Formula & Symmetry & Method & Remark & ΔE$_{mix}$ vs. Fm$\bar{3}$m HfN and Fm$\bar{3}$m ScN [meV/atom] \\
\hline
cubic ScHf$_3$N$_4$ & Pm$\bar{3}$m & WC & doubtful: it includes the strain energy of another functional's geometry & -54.75 \\